Computed values

## monoclinic PbGe2Si3N8 in No. 6
MACE-MPA-0 (machine-learned potential) results
remark: without LO-TO splitting
highest Γ-point phonon frequency: 855 cm⁻¹